{"compound": "the gas-phase dissociative electron attachment e⁻ + PMe2(NCO) → PMe(NCO)⁻ + CH3", "method": "ωB97M-V//ωB97X-D3(BJ)", "remark": "not checked against measurements", "thermochemical threshold energy at 0 K [eV]": 1.86}